DFT (PBEsol) gives a (110)-oriented Ti$_3$IrCo$_2$ surface (P4/mmm) (8.3 Å thick) a surface energy γ of 2.06 J m-2.

CHGNet 0.3.0 (machine-learned potential) gives a (001)-oriented Ti$_2$Nb$_3$N$_5$ surface (C2/m) (19.4 Å thick) a surface energy γ of 0.77 J m-2.

DFT (PBEsol) predicts that a (110)-oriented B2 GdCu surface (9.7 Å thick) has a surface energy γ of 1.06 J m-2.

SevenNet-l3i5 (machine-learned potential) gives the (001) surface of LaZnAl (Pnma) (11.2 Å film) a surface energy γ of 0.95 J m-2.